Computed values

## Pca21-HfO₂ (bulk), stress-free
r2SCAN+rVV10 results
remark: not checked against measurements
spontaneous polarization normal to (001) (counted from cubic fluorite): 54.8 μC/cm²